Computed values

Compound; Symmetry; Case; Functional; Remark; Result
a-InGaZnO (In:Ga:Zn = 1:1:4); -; "Zn atom (neighbours O at 2.07, 2.10, 2.13 and 2.27 Å; H at 1.67 Å; nearest metal In at 2.80 Å; 1.67 Å from the defect) at an O vacancy holding one H (charge -1; as H on metal; the missing O was bonded to 1 In and 3 Zn; nearest metals Ga at 1.5 Å, In at 1.8 Å, Zn at 2.5 Å, Zn at 2.6 Å and Zn at 3.3 Å)"; LAK on r2SCAN geometries; "such values missed their lab check; a learned potential made the glass; metals trap two of the electrons, and in HSE06 such forms are almost never as stable as charge +1"; "electric quadrupole interaction constant C_Q(⁶⁷Zn) -17.5 MHz; η (EFG) 0.76"
amorphous InGaZnO4 with a low mass density of 5.53 g cm⁻³; -; "Zn atom (with a share of the trapped electrons; neighbours O at 1.94, 1.99 and 1.99 Å; nearest metal Ga at 2.55 Å; 1.75 Å from the defect) at an O vacancy (charge 0; the missing O was bonded to 1 In, 1 Ga and 2 Zn; nearest metals Ga at 1.6 Å, Zn at 1.8 Å, In at 2.2 Å, Zn at 2.6 Å and Ga at 3.5 Å)"; LAK ΔSCF on r2SCAN geometries; "not checked against measurements; a learned potential made the glass"; zinc 2p core-level binding energy minus its mean value in the film without defects -0.18 eV
gaseous TaCl2⁺; -; triplet, cation of: tantalum dichloride; ωB97X-D3(BJ); -; "distance between the central Ta atom and a coordinating Cl atom 2.198 Å; angle between two Ta–Cl bonds 122 deg"
zinc-blende Si0.5Ge0.5; F-43m; Co-for-Si substitution (Co_{Si}), ordered alloy, total magnetic moment 1 μB for q = 0 and 2 μB for q = -1; DD-r2SCAN; may be a broken-symmetry spin state; "generalized coordinate change ΔQ, charge states 0/-1 1.82 amu^½ Å; maximum atomic displacement between charge states 0 and -1 0.08 Å"